Computed values

orthorhombic Mg3Nb2O8 (Cmce, no. 64), W replacing Nb (W_Nb) / r2SCAN with HSE06 band edges / transition level ε(-3/-2) measured from the VBM 5.97 eV / transition level ε(-3/-2) measured down from the CBM 0.14 eV
tetragonal platinum manganese (MnPt) (P4/mmm, no. 123) / PBE0 / enthalpy of formation -0.88 eV/atom
tetragonal EuPtGe3 (I4mm, no. 107) / DFT (r2SCAN) / lowest plasmon frequency 14.70 eV / spectral extent of optical hyperbolicity 0.00 eV
orthorhombic Ti3GeO8 (C222, no. 21), O vacancy (V_O), site 4h at 0 0.3 0.5 / DD-RSH-CAM (remark: further charges may be stable) / transition level ε(+1/+2) measured down from the CBM 0.62 eV / transition level ε(0/+1) measured from the VBM 5.02 eV / transition level ε(0/+1) measured down from the CBM 0.06 eV